DFT results

crystal, method, remark, result
isolated In adatom on Al(100), PBEsol, the same calculation in r2SCAN+rVV10 missed its lab check on barriers, hopping diffusion barrier in the easiest direction 0.304 eV; barrier for exchange with a surface atom 0.450 eV
a single Cu adatom on Ta(110) with Cr in a quarter of its top layer, r2SCAN+rVV10, not checked against measurements; the added element's arrangement is assumed, hopping diffusion barrier in the easiest direction 0.492 eV
isolated Ge adatom on Rh(111), PBEsol, the same calculation in r2SCAN+rVV10 missed its lab check on barriers, hopping diffusion barrier in the easiest direction 0.212 eV
"adsorbed W monomer on compressively strained Cu(100) (3%, biaxial)", r2SCAN+rVV10, "not checked against measurements; the adatom is metastable, as it's lower once it enters or rearranges the surface; functionals disagree on its spin", hopping diffusion barrier in the easiest direction 0.603 eV; barrier for exchange with a surface atom 0.745 eV